[DFT-r2SCAN] LaGaO3 (space group P4/mbm): formation energy from the elements = -2.94 eV per atom
[r2SCAN+rVV10] SmOCl (space group R-3m, #166): formation energy from the elements = -3.45 eV per atom [measured: SmOCl (P4/nmm): formation enthalpy -992 kJ/mol (298 K)]